DFT results

When CaEuSi2P4 (I-4) is calculated with r²SCAN+rVV10, the formation energy from the elements is -0.81 eV/atom. When MnO(SO4)·H2O (C2/m) is calculated with r2SCAN, the formation energy from the elements is -1.39 eV/atom. When Tl2OF2 (Pnma) is calculated with r2SCAN, the formation energy from the elements is -1.54 eV/atom. We ran r²SCAN+rVV10 on RbKCa2P2 (P4/nmm) and found that its formation energy from the elements is -0.97 eV/atom. We ran r²SCAN+U on CsFe₃(SeO₃)₂F₆ (P3̄m1) and found that its formation energy from the elements is -1.99 eV/atom. When La2MgTiAl2 (C2/m) is calculated with r2SCAN, the formation energy from the elements is -0.27 eV/atom. We ran r2SCAN on ZrTi₃Fe₈ (P4̄m2) and found that its formation energy from the elements is -0.21 eV/atom. When TbSF (P4/nmm) is calculated with PBE, the formation energy from the elements is -3.01 eV/atom. We ran HSE06 on NaLaS2 (Cmmm) and found that its formation energy from the elements is -2.02 eV/atom. When KLiMn₂O₄ (C2/m) is calculated with r²SCAN+U+rVV10, the formation energy from the elements is -2.03 eV/atom. When Pa2U (P63/mmc) is calculated with PBE, the formation energy from the elements is 0.18 eV/atom. We ran r²SCAN+rVV10 on Ti5Se4S2Cl8 (P-1) and found that its formation energy from the elements is -1.62 eV/atom. When Cs₂Li₄IrO₆ (P3̄m1) is calculated with r2SCAN, the formation energy from the elements is -1.52 eV/atom. We ran PBE on SrIr₂P₂ (P3₂21) and found that its formation energy from the elements is -0.92 eV/atom. When HfCCl₈ (P1̄) is calculated with r²SCAN+rVV10, the formation energy from the elements is -1.20 eV/atom. We ran r2SCAN on RaTe₂ (C2/c) and found that its formation energy from the elements is -1.35 eV/atom.